Compound, System, Functional, Remark, CTL (0/-1) relative to the m-HfO2 VBM [eV]
an O vacancy with added H near the interface of monoclinic HfO2(001) on amorphous SiO2, 1.5 Å into the monoclinic HfO2 from interface 1, r2SCAN meta-GGA, one site in one model; a metastable level in HSE06; the defect moves or rebonds away from this site; includes a wider rearrangement of the stack; the same calculation in HSE06 missed its lab check, 3.78